Calculated properties

Crystal & Case & Theory & Remark & Result \\
\hline
bare TiN(100) & reaction RuO4 → RuO3* + O* at a full inhibitor layer of methanesulfonic acid (bound by MeSO3H → CH3SO3* + ½ H2; 5.6 per nm²), 1.78 nm² cell, gas at 10 Pa & transition-state theory on r²SCAN+rVV10 & not checked against measurements; from a constrained structure, not a true saddle; its electronic state is in doubt; the adsorbed precursor is ionized, so this holds only at about one per cell; with estimated vibrations & log10 of the prefactor of the reaction from the adsorbed state in s⁻¹ at 250 °C 10.8; log10 of the forward rate constant from the adsorbed state (s⁻¹) at 250 °C -27.4 \\
bare Cu(111) & reaction Ru(tmm)(CO)3 → Ru(tmm)(CO)2* + CO* (Ru(tmm)(CO)3 = tricarbonyl(trimethylenemethane)ruthenium) at a full inhibitor layer of 1-hexyne (bound by BuCCH → C6H9* + ½ H2; 6.1 per nm²), 1.48 nm² cell, gas at 10 Pa & transition-state theory on r²SCAN+rVV10 & not checked against measurements; a surface atom is drawn up, over an unknown barrier; from a constrained structure, not a true saddle; its electronic state is in doubt; with estimated vibrations & log10 of the prefactor of the reaction from the adsorbed state in s⁻¹ at 250 °C 12.6; log10 of the forward rate constant from the adsorbed state (s⁻¹) at 250 °C -21.2; log10 of the reactive sticking coefficient at 250 °C -36.9 \\
amorphous SiO$_2$ with 4.1 OH/nm² & reaction O-[C3H9Si]* + NiCp2 → O-Ni(C5H5)* + [C3H9Si]C5H5 (NiCp2 = bis(cyclopentadienyl)nickel) at a full inhibitor layer of (dimethylamino)trimethylsilane (bound by SiMe3(NMe2) + H* → SiC3H9* + C2H7N; 2.8 per nm²), less one molecule per cell,, A = 1.45 nm², P = 10 Pa & transition-state theory on r²SCAN+rVV10 & not checked against measurements; a higher saddle may lie on the way; an unconfirmed saddle; one patch of a glass that a learned potential made; the slab has a lower form; with estimated vibrations & log10 of the prefactor of the reaction from the adsorbed state in s⁻¹ at 250 °C 11.7; log10 of the forward rate constant from the adsorbed state (s⁻¹) at 250 °C -20.4 \\
non-crystalline HfO$_2$ with an areal fluorine density of 6.7 atoms nm⁻² & reaction MoO2Cl2 → MoO2Cl* + Cl* at a full inhibitor layer of (dimethylamino)trimethylsilane (bound by SiMe3(NMe2) + F* → C2H6N* + SiC3H9F; 2.5 per nm²), less one molecule per cell,, A = 1.19 nm², P = 10 Pa & transition-state theory on r²SCAN+rVV10 & not checked against measurements; one patch of a glass that a learned potential made; the slab has a lower form; with estimated vibrations & log10 of the prefactor of the reaction from the adsorbed state in s⁻¹ at 400 °C 13.2; log10 of the forward rate constant from the adsorbed state (s⁻¹) at 400 °C 6.8 \\
clean tungsten (110) surface & reaction SiH3(NiPr2) → SiH3* + NiPr2* (SiH3(NiPr2) = (diisopropylamino)silane) at a full inhibitor layer of aniline (bound by aniline → C6H6N* + ½ H2; 2.7 per nm²), A = 1.48 nm², P = 10 Pa & transition-state theory on r²SCAN+rVV10 & not checked against measurements; from a constrained structure, not a true saddle; the inhibitors move aside, over an unknown barrier; with estimated vibrations & log10 of the prefactor of the reaction from the adsorbed state in s⁻¹ at 250 °C 13.1; log10 of the forward rate constant from the adsorbed state (s⁻¹) at 250 °C -19.6 \\
bare Ru(0001) & reaction [C4H12O3Si]* + Ru(tmm)(CO)3 → [C4H12O3Si]Ru(tmm)(CO)2* + CO (Ru(tmm)(CO)3 = tricarbonyl(trimethylenemethane)ruthenium) at a full inhibitor layer of butyltrihydroxysilane (bound by Si(nBu)(OH)3 → SiC4H11O3* + ½ H2; 5.1 per nm²), 1.57 nm² cell, gas at 10 Pa & transition-state theory on r²SCAN+rVV10 & not checked against measurements; from a constrained structure, not a true saddle; with estimated vibrations & log10 of the prefactor of the reaction from the adsorbed state in s⁻¹ at 250 °C 12.5; log10 of the forward rate constant from the adsorbed state (s⁻¹) at 250 °C -32.5 \\
clean molybdenum (110) surface & reaction MoCl5 → MoCl4* + Cl* at a full inhibitor layer of octylphosphonic acid (bound by OctPO3H2 → PC8H18O3* + ½ H2; 5.9 per nm²), less one molecule per cell,, A = 1.54 nm², P = 10 Pa & transition-state theory on r²SCAN+rVV10 & not checked against measurements; each molecule is taken to wait as the bound ion; from a constrained structure, not a true saddle; the adsorbed precursor is ionized, so this holds only at about one per cell; the reference layer relaxed to a lower form; the top may be a constrained point on the way into the layer; with estimated vibrations & log10 of the prefactor of the reaction from the adsorbed state in s⁻¹ at 400 °C 12.2; log10 of the forward rate constant from the adsorbed state (s⁻¹) at 400 °C -0.7 \\